DFT results

When a freestanding sheet of Al5 In1 S2 Se3 Te1 is calculated with SevenNet-0 (machine-learned potential) (remark: doubtful: the cell and its end members may not have kept one structure), the E_mix (reference: In6TeSe3S2 and Al6TeSe3S2 sheets of the same type) is 0.125 meV atom⁻¹.
When a sheet of Al4In2TeSe3S2 is calculated with DFT-LDA (remark: doubtful: it includes the strain energy of another functional's geometry), the E_mix (reference: In6TeSe3S2 and Al6TeSe3S2 sheets of the same type) is -16.94 meV atom⁻¹.